{"compound": "Sc2Pt9In", "space_group": "P4/mmm", "method": "DFT-r2SCAN", "remark": "metallic, and in good metals electrons carry most of the heat", "ratio of bulk to shear moduli (K/G)": 2.53, "longitudinal sound velocity v_L [km/s]": 4.42, "transverse wave speed c_T [km/s]": 2.25, "mean acoustic wave velocity [km/s]": 2.52, "Debye temperature θ_D [K]": 299, "κ_L,min [W/(m·K)]": 0.79}